Simulation summary

trigonal AgCu2Ga3O6 (space group P-3m1) was studied in HSE06 hybrid DFT, where its calculated smallest direct gap equals 3.18 eV, its calculated E_gap with SO coupling equals 1.81 eV, its ρ_calc equals 6.59 g/cm3 and its formation energy with respect to competing phases equals 29 meV per atom. KSnP (space group P63mc) was studied in HSE06 hybrid DFT, where its calculated smallest direct gap equals 1.43 eV and its calculated E_gap with SO coupling equals 1.41 eV. Within HSE06 hybrid DFT, hexagonal NaTaN2 (space group P-62m) is found to have a calculated smallest direct gap of 3.53 eV. orthorhombic Cu2SiO3 (space group Immm) (without spin polarization) was studied in HSE06 hybrid DFT, where its calculated smallest direct gap equals 3.38 eV and its ρ_calc equals 2.24 g/cm3. triclinic ZrCl2 (zirconium(II) chloride) (space group P-1) was studied in HSE06 hybrid DFT, where its calculated smallest direct gap equals 1.02 eV. Within HSE06 hybrid DFT, tetragonal LiCuAl2Se4 (space group I-4) is found to have a calculated smallest direct gap of 3.05 eV and a calculated E_gap with SO coupling of 2.99 eV. Within HSE06 hybrid DFT, rhombohedral BaHf(BO3)2 (space group R-3c) is found to have a calculated smallest direct gap of 6.59 eV. monoclinic AgS3O10 (space group C2/c) was studied in HSE06 hybrid DFT, where its calculated smallest direct gap equals 2.22 eV. triclinic CsCa3BiTi3Ta2O16 (space group P-1) was studied in HSE06 hybrid DFT, where its calculated smallest direct gap equals 3.54 eV. hexagonal Ga6Sb4O15 (space group P6_3mc) was studied in r2SCAN meta-GGA, where its calculated smallest direct gap equals 3.42 eV. Within HSE06 hybrid DFT, BaWS4 (space group Pnma) is found to have a calculated smallest direct gap of 2.34 eV and a calculated E_gap with SO coupling of 2.18 eV. monoclinic LiVMoO6 (space group P2_1/m) was studied in HSE06 hybrid DFT, where its calculated smallest direct gap equals 4.16 eV and its calculated E_gap with SO coupling equals 4.08 eV. Within HSE06 hybrid DFT, Al3VO6 (space group R-3) is found to have a calculated smallest direct gap of 2.43 eV. NdCuS2 (space group P21/c) was studied in HSE06 hybrid DFT (remark: 4f levels left out), where its calculated smallest direct gap equals 2.07 eV. monoclinic Ga4Al2O9 (space group C2/m) was studied in HSE06 hybrid DFT, where its calculated smallest direct gap equals 4.83 eV, its calculated E_gap with SO coupling equals 4.79 eV and its formation energy with respect to competing phases equals 2 meV per atom. rhombohedral TlDyS2 (space group R-3m) was studied in HSE06 hybrid DFT (remark: 4f levels left out), where its calculated smallest direct gap equals 3.19 eV and its calculated E_gap with SO coupling equals 1.95 eV. Within HSE06 hybrid DFT, tetragonal BeGa2SiN4 (space group I-4) is found to have a calculated smallest direct gap of 4.70 eV and a calculated E_gap with SO coupling of 4.69 eV. orthorhombic Cs2InAsTe (space group Pbcm) was studied in HSE06 hybrid DFT, where its calculated smallest direct gap equals 1.92 eV. monoclinic RbCa3FeNb3O13 (space group P2_1) was studied in r2SCAN meta-GGA, where its calculated smallest direct gap equals 1.02 eV. Within HSE06 hybrid DFT, BaZnH4 (space group Pnma) is found to have a calculated smallest direct gap of 4.05 eV. trigonal Ca3Mg2As2Te2 (space group P-3m1) was studied in HSE06 hybrid DFT, where its calculated smallest direct gap equals 2.66 eV and its calculated E_gap with SO coupling equals 1.77 eV. Within HSE06 hybrid DFT, Sr3Al3TaSi2O14 (space group P321) is found to have a calculated smallest direct gap of 6.50 eV. Within r²SCAN+U+rVV10, rhombohedral TiP2O7 (titanium diphosphate) (space group R3) is found to have a calculated smallest direct gap of 3.45 eV. monoclinic Na2ZnSiO4 (sodium zinc orthosilicate) (space group Pc) was studied in HSE06 hybrid DFT, where its calculated smallest direct gap equals 5.23 eV, its ρ_calc equals 3.35 g/cm3 and its formation energy with respect to competing phases equals -25 meV per atom. In the lab, it shows a density of 3.4 g/cm³ (single crystal).